Calculated properties

At the SevenNet-l3i5 (machine-learned potential) level, Pd2RuCoGe2 in P-6m2 shows an elastic constant C44 of 19.85 GPa.

According to PBEsol, trigonal CdHg$_5$Te$_6$ in P31m has an elastic constant C44 of 11.38 GPa, a Poisson's ratio (Hill average) of 0.353, a longitudinal speed of sound in a polycrystal of 2.809 km/s, a transverse speed of sound in a polycrystal of 1.339 km/s and an elastic Debye temperature of 137.6 K.

According to MS2, face-centered cubic platinum has an elastic constant C44 of 71.88 GPa. In experiments on it, the C44 is 76 GPa (fcc).

According to SevenNet-l3i5 (machine-learned potential), hexagonal TiMoCo$_4$ in P$\bar{6}$m2 has an elastic constant C44 of 43.12 GPa.

According to Stillinger-Weber (force field), wurtzite mercury(II) sulfide (starting from the wurtzite structure) has an elastic constant C44 of 21.88 GPa, an energy relative to the P63mc (form 1) structure of 0.00 meV/atom, a Poisson's ratio (Hill average) of 0.342, a longitudinal speed of sound in a polycrystal of 3.623 km/s, a transverse speed of sound in a polycrystal of 1.776 km/s and an elastic Debye temperature of 202.7 K. Experiment gives HgS (cinnabar, P3121) a longitudinal speed of sound of 2.4 km/s and a transverse speed of sound of 1.27 km/s. Experiment gives HgS (phase not stated) a Debye temperature of 152 K (calorimetric, extrapolated to 0 K).

According to optB88-vdW, face-centered cubic gold has an elastic constant C44 of 24.77 GPa. In the lab, Au (Fm-3m) shows a C44 of 41.95 GPa (single crystal, 293 K, adiabatic).

At the PET-OMat-S (machine-learned potential) level, hexagonal RbAu$_4$Al$_6$ in P$\bar{6}$m2 shows an elastic constant C44 of 42.01 GPa, a Poisson's ratio (Hill average) of 0.317, a longitudinal speed of sound in a polycrystal of 3.926 km/s, a transverse speed of sound in a polycrystal of 2.031 km/s and an elastic Debye temperature of 252.8 K.

At the PBEsol+D3(BJ) level, cubic Li$_2$AgCd in F$\bar{4}$3m shows an elastic constant C44 of 36.11 GPa.

At the MACE-MPA-0 (machine-learned potential) level, rhombohedral TiScO$_3$ in R3c shows an elastic constant C44 of 73.37 GPa.

According to r2SCAN, TaRu3 in Pm-3m has an elastic constant C44 of 181.0 GPa, a Poisson's ratio (Hill average) of 0.300, a longitudinal speed of sound in a polycrystal of 5.860 km/s, a transverse speed of sound in a polycrystal of 3.133 km/s and an elastic Debye temperature of 426.2 K.

According to PET-OMAD-S+D3(BJ) (machine-learned potential), Sc2Y2AlN5 in R3m has an elastic constant C44 of 139.2 GPa, a Poisson's ratio (Hill average) of 0.219, a longitudinal speed of sound in a polycrystal of 8.472 km/s, a transverse speed of sound in a polycrystal of 5.084 km/s and an elastic Debye temperature of 741.3 K.

At the PET-OMat-S (machine-learned potential) level, tetragonal La$_2$RuAlO$_6$ in P4/mmm shows an elastic constant C44 of 30.35 GPa.

According to PET-OMat-S (machine-learned potential), rhombohedral ordered Mg$_{0.5}$Cd$_{0.5}$CoO$_2$ in R3m has an elastic constant C44 of 28.28 GPa, a Poisson's ratio (Hill average) of 0.368, a longitudinal speed of sound in a polycrystal of 5.567 km/s, a transverse speed of sound in a polycrystal of 2.542 km/s and an elastic Debye temperature of 359.4 K.

According to MACE-MPA-0 (machine-learned potential), tetragonal Ba$_2$MnNiO$_6$ in P4/mmm has an elastic constant C44 of 74.31 GPa.

According to MACE-MPA-0 (machine-learned potential), rhombohedral YInN$_2$ in R$\bar{3}$m has an elastic constant C44 of 61.38 GPa, a Poisson's ratio (Hill average) of 0.281, a longitudinal speed of sound in a polycrystal of 5.814 km/s, a transverse speed of sound in a polycrystal of 3.211 km/s and an elastic Debye temperature of 443.2 K.

At the PBE level, hexagonal Na$_6$AsBi in P$\bar{6}$m2 (remark: doubtful) shows an elastic constant C44 of 7.57 GPa, a Poisson's ratio (Hill average) of 0.281, a longitudinal speed of sound in a polycrystal of 3.271 km/s, a transverse speed of sound in a polycrystal of 1.806 km/s and an elastic Debye temperature of 196.1 K.